Within DFT (r2SCAN), the 119Sn Mössbauer spectrum of Mg₃Cu₈Sn in R3m is found to have an isomer shift against CaSnO3 or SnO2 (Sn) of 1.75 mm/s, a quadrupole splitting (Sn) of -0.07 mm/s, a field gradient Vzz (Sn) of 0.84 ×10²¹ V/m² and a field gradient's asymmetry (Sn) of 0.00. The 119Sn Mössbauer spectrum of Ti₃SnO in Pm-3m was studied in DFT (r2SCAN), where its isomer shift against CaSnO3 or SnO2 (Sn) equals 1.45 mm/s and its quadrupole splitting (Sn) equals 0.00 mm/s. The 119Sn Mössbauer spectrum of KBiSnCl₆ in P4₂nm was studied in r2SCAN+rVV10, where its isomer shift against CaSnO3 or SnO2 (Sn) equals 4.33 mm/s, its quadrupole splitting (Sn) equals 0.18 mm/s, its field gradient Vzz (Sn) equals -2.17 ×10²¹ V/m² and its field gradient's asymmetry (Sn) equals 0.04. Within DFT (r2SCAN), the 119Sn Mössbauer spectrum of CaPdGaSn in R3m is found to have an isomer shift against CaSnO3 or SnO2 (Sn) of 2.00 mm/s, a quadrupole splitting (Sn) of -0.09 mm/s, a field gradient Vzz (Sn) of 1.06 ×10²¹ V/m² and a field gradient's asymmetry (Sn) of 0.00. Within DFT (r2SCAN), the 119Sn Mössbauer spectrum of BeSnAsP in Cc is found to have an isomer shift against CaSnO3 or SnO2 (Sn) of 1.71 mm/s, a quadrupole splitting (Sn) of -0.12 mm/s, a field gradient Vzz (Sn) of 1.44 ×10²¹ V/m² and a field gradient's asymmetry (Sn) of 0.16. Within DFT (r2SCAN), the 119Sn Mössbauer spectrum of MgRh2Sn2 in P4/mbm is found to have an isomer shift against CaSnO3 or SnO2 (Sn) of 1.48 mm/s, a quadrupole splitting (Sn) of -0.60 mm/s, a field gradient Vzz (Sn) of 6.81 ×10²¹ V/m² and a field gradient's asymmetry (Sn) of 0.62. The 119Sn Mössbauer spectrum of Li₂SnSe₃·7H₂O in P-1 was studied in r2SCAN+rVV10, where its isomer shift against CaSnO3 or SnO2 (Sn) equals 1.57 mm/s, its quadrupole splitting (Sn) equals 1.15 mm/s, its field gradient Vzz (Sn) equals -12.9 ×10²¹ V/m² and its field gradient's asymmetry (Sn) equals 0.70. The 119Sn Mössbauer spectrum of Li₂ZnSn₂ in I4₁/amd was studied in DFT (r2SCAN), where its isomer shift against CaSnO3 or SnO2 (Sn) equals 1.95 mm/s, its quadrupole splitting (Sn) equals -1.29 mm/s, its field gradient Vzz (Sn) equals 13.7 ×10²¹ V/m² and its field gradient's asymmetry (Sn) equals 0.92. The 119Sn Mössbauer spectrum of SrCa₂SnBr₈ in P2/m was studied in r2SCAN+rVV10, where its isomer shift against CaSnO3 or SnO2 (Sn) equals 4.26 mm/s, its quadrupole splitting (Sn) equals -0.17 mm/s, its field gradient Vzz (Sn) equals 1.96 ×10²¹ V/m² and its field gradient's asymmetry (Sn) equals 0.34. Within r2SCAN+rVV10, the 119Sn Mössbauer spectrum of K₃Bi₃SnTe₈ in R-3m is found to have an isomer shift against CaSnO3 or SnO2 (Sn) of 1.67 mm/s, a quadrupole splitting (Sn) of -0.02 mm/s, a field gradient Vzz (Sn) of 0.186 ×10²¹ V/m² and a field gradient's asymmetry (Sn) of 0.00. The 119Sn Mössbauer spectrum of Y₂SnSe₄ in C2/m was studied in r2SCAN+rVV10, where its isomer shift against CaSnO3 or SnO2 (Sn) equals 3.97 mm/s, its quadrupole splitting (Sn) equals 0.31 mm/s, its field gradient Vzz (Sn) equals -3.79 ×10²¹ V/m² and its field gradient's asymmetry (Sn) equals 0.04. The 119Sn Mössbauer spectrum of ZrSnO₄ in Cmmm was studied in DFT (r2SCAN), where its isomer shift against CaSnO3 or SnO2 (Sn) equals 0.07 mm/s, its quadrupole splitting (Sn) equals -0.56 mm/s, its field gradient Vzz (Sn) equals 6.03 ×10²¹ V/m² and its field gradient's asymmetry (Sn) equals 0.84. Within DFT (r2SCAN), the 119Sn Mössbauer spectrum of La₂Ni₂Ga₃Sn in Cmmm is found to have an isomer shift against CaSnO3 or SnO2 (Sn) of 1.69 mm/s, a quadrupole splitting (Sn) of -1.47 mm/s, a field gradient Vzz (Sn) of 17.1 ×10²¹ V/m² and a field gradient's asymmetry (Sn) of 0.47. The 119Sn Mössbauer spectrum of CsLiSnTe₂ in C2/m was studied in r2SCAN+rVV10, where its isomer shift against CaSnO3 or SnO2 (Sn) equals 3.05 mm/s, its quadrupole splitting (Sn) equals 1.31 mm/s, its field gradient Vzz (Sn) equals -15.8 ×10²¹ V/m² and its field gradient's asymmetry (Sn) equals 0.06. Within DFT (r2SCAN), the 119Sn Mössbauer spectrum of NbPdSn in P6₃/mmc is found to have an isomer shift against CaSnO3 or SnO2 (Sn) of 1.47 mm/s, a quadrupole splitting (Sn) of -0.95 mm/s, a field gradient Vzz (Sn) of 11.5 ×10²¹ V/m² and a field gradient's asymmetry (Sn) of 0.00. Within r2SCAN+rVV10, the 119Sn Mössbauer spectrum of K₂MnSnTe₄ in I-42m is found to have an isomer shift against CaSnO3 or SnO2 (Sn) of 1.84 mm/s, a quadrupole splitting (Sn) of 0.10 mm/s, a field gradient Vzz (Sn) of -1.15 ×10²¹ V/m² and a field gradient's asymmetry (Sn) of 0.00. Within r2SCAN+rVV10, the 119Sn Mössbauer spectrum of NaLiSnAs2 in C2/m is found to have an isomer shift against CaSnO3 or SnO2 (Sn) of 1.77 mm/s, a quadrupole splitting (Sn) of -0.53 mm/s, a field gradient Vzz (Sn) of 6.17 ×10²¹ V/m² and a field gradient's asymmetry (Sn) of 0.51. The 119Sn Mössbauer spectrum of Y2PdSn in Amm2 was studied in DFT (r2SCAN), where its isomer shift against CaSnO3 or SnO2 (Sn) equals 1.79 mm/s, its quadrupole splitting (Sn) equals 0.19 mm/s, its field gradient Vzz (Sn) equals -2.00 ×10²¹ V/m² and its field gradient's asymmetry (Sn) equals 0.88. The 119Sn Mössbauer spectrum of La3Rh4Sn2 in C2/m was studied in DFT (r2SCAN), where its isomer shift against CaSnO3 or SnO2 (Sn) equals 1.66 mm/s, its quadrupole splitting (Sn) equals -1.04 mm/s, its field gradient Vzz (Sn) equals 12.5 ×10²¹ V/m² and its field gradient's asymmetry (Sn) equals 0.22. The 119Sn Mössbauer spectrum of Pt₂SnGe₂ in C2/m was studied in DFT (r2SCAN), where its isomer shift against CaSnO3 or SnO2 (Sn) equals 2.00 mm/s, its quadrupole splitting (Sn) equals 1.95 mm/s, its field gradient Vzz (Sn) equals -21.4 ×10²¹ V/m² and its field gradient's asymmetry (Sn) equals 0.79. The 119Sn Mössbauer spectrum of strontium orthostannate (Sr₂SnO₄) in Cmce was studied in DFT (r2SCAN), where its isomer shift against CaSnO3 or SnO2 (Sn) equals 0.11 mm/s, its quadrupole splitting (Sn) equals 0.61 mm/s, its field gradient Vzz (Sn) equals -7.30 ×10²¹ V/m² and its field gradient's asymmetry (Sn) equals 0.21. Within DFT (r2SCAN), the 119Sn Mössbauer spectrum of tin dioxide (SnO₂) in I4/m is found to have an isomer shift against CaSnO3 or SnO2 (Sn) of 0.15 mm/s, a quadrupole splitting (Sn) of -0.66 mm/s, a field gradient Vzz (Sn) of 7.74 ×10²¹ V/m² and a field gradient's asymmetry (Sn) of 0.42. Within DFT (r2SCAN), the 119Sn Mössbauer spectrum of SrRh₂SnBi in P4/nmm is found to have an isomer shift against CaSnO3 or SnO2 (Sn) of 1.69 mm/s, a quadrupole splitting (Sn) of 0.88 mm/s, a field gradient Vzz (Sn) of -10.6 ×10²¹ V/m² and a field gradient's asymmetry (Sn) of 0.00. The 119Sn Mössbauer spectrum of SnICl in Pnma was studied in r2SCAN+rVV10, where its isomer shift against CaSnO3 or SnO2 (Sn) equals 3.90 mm/s, its quadrupole splitting (Sn) equals 0.64 mm/s, its field gradient Vzz (Sn) equals -7.29 ×10²¹ V/m² and its field gradient's asymmetry (Sn) equals 0.64. Within r2SCAN+rVV10, the 119Sn Mössbauer spectrum of KSn₂I₅ in I4/mcm is found to have an isomer shift against CaSnO3 or SnO2 (Sn) of 3.81 mm/s, a quadrupole splitting (Sn) of -0.96 mm/s, a field gradient Vzz (Sn) of 11.1 ×10²¹ V/m² and a field gradient's asymmetry (Sn) of 0.54. Within DFT (r2SCAN), the 119Sn Mössbauer spectrum of Zr6SnTe in Pm-3 is found to have an isomer shift against CaSnO3 or SnO2 (Sn) of 1.47 mm/s and a quadrupole splitting (Sn) of 0.00 mm/s. Within DFT (r2SCAN), the 119Sn Mössbauer spectrum of SrRh₂Sn₂ in I4/mmm is found to have an isomer shift against CaSnO3 or SnO2 (Sn) of 1.80 mm/s, a quadrupole splitting (Sn) of -0.69 mm/s, a field gradient Vzz (Sn) of 8.32 ×10²¹ V/m² and a field gradient's asymmetry (Sn) of 0.00. Within DFT (r2SCAN), the 119Sn Mössbauer spectrum of Y₃SnS₂ in Immm is found to have an isomer shift against CaSnO3 or SnO2 (Sn) of 1.90 mm/s, a quadrupole splitting (Sn) of -0.15 mm/s, a field gradient Vzz (Sn) of 1.60 ×10²¹ V/m² and a field gradient's asymmetry (Sn) of 0.95. Within r2SCAN+rVV10, the 119Sn Mössbauer spectrum of Na3CeSn2Se6 in C2/m is found to have an isomer shift against CaSnO3 or SnO2 (Sn) of 3.18 mm/s, a quadrupole splitting (Sn) of 0.01 mm/s, a field gradient Vzz (Sn) of -0.088 ×10²¹ V/m² and a field gradient's asymmetry (Sn) of 0.37. The 119Sn Mössbauer spectrum of Ga5Sn in Immm was studied in DFT (r2SCAN), where its isomer shift against CaSnO3 or SnO2 (Sn) equals 2.57 mm/s, its quadrupole splitting (Sn) equals 1.04 mm/s, its field gradient Vzz (Sn) equals -11.4 ×10²¹ V/m² and its field gradient's asymmetry (Sn) equals 0.80. Within r2SCAN+rVV10, the 119Sn Mössbauer spectrum of SrSnCl₄ in I-4m2 is found to have an isomer shift against CaSnO3 or SnO2 (Sn) of 4.30 mm/s, a quadrupole splitting (Sn) of 0.08 mm/s, a field gradient Vzz (Sn) of -0.93 ×10²¹ V/m² and a field gradient's asymmetry (Sn) of 0.00. Within DFT (r2SCAN), the 119Sn Mössbauer spectrum of La₃CoIn₃Sn₂ in P-62m is found to have an isomer shift against CaSnO3 or SnO2 (Sn) of 1.94 mm/s, a quadrupole splitting (Sn) of 1.50 mm/s, a field gradient Vzz (Sn) of -18.0 ×10²¹ V/m² and a field gradient's asymmetry (Sn) of 0.00.